## CsBi2Br7 (P-1), Sn substituting for Bi (site 2 of 2), 1 in 8
DFT (r2SCAN) results
substitution energy E$_{sub}$: 0.63 eV